Formula	Space group	System	Theory	Remark	Direction-averaged optical dielectric constant	Direction-averaged n(0)
HfTi2SiC4	P3m1, #156	-0.8% equibiaxial strain in (0001)	PBEsol	doubtful	18.17	4.263